DFT results

| crystal | case | method | remark | net GPC (Ir, 400 °C) [atoms/nm²] |
|---|---|---|---|---|
| thermal ALD of Ir on Ir(111) from Ir(EtCp)(cod), then H2O | doses: 10 Pa for 2 s then 100 Pa for 10 s, with 5 s purges, cod: 1,5-cyclooctadiene | a mean-field microkinetic model on rev-vdW-DF2 (worse than guessing on published processes) | this model missed its lab check; the model has no sink for the precursor's carbon, so any that stays limits growth; self-limited growth | 1.3 |